First-principles data

| compound | symmetry | method | remark | result |
|---|---|---|---|---|
| PtTa | R-3m | DFT (LDA) | doubtful: it includes the strain energy of another functional's geometry | energy relative to the P4/mmm structure 315.1 meV/atom |
| Ti3W | Immm | vdW-DF-C09 | - | volume 16.3 Å³ per atom |
| strontium metatantalate | P-31m | DFT-PBEsol | without LO-TO splitting | highest zone-center phonon frequency 753 cm⁻¹ |
| rubidium hexafluorotantalate | Fm-3m | DFT-HSE06 | - | lowest optical phonon at the zone centre (negative if imaginary) 21.31 cm⁻¹ |
| Al$_{2}$Cd | Fm-3m | SOGGA | without LO-TO splitting | highest zone-center phonon frequency 217 cm⁻¹ |
| SrCAs$_{2}$ | R-3m | DFT-r2SCAN | - | lowest optical phonon at the zone centre (negative if imaginary) 78.03 cm⁻¹ |
| LaLuO3 | Pmn21 | DFT-PBEsol | - | longitudinal speed of sound in a polycrystal 4.725 km/s; transverse speed of sound in a polycrystal 2.288 km/s; elastic Debye temperature 320.4 K |
| ZnPtSr | P-6m2 | PET-OMAD-S (machine-learned potential) | - | bulk modulus 65 GPa |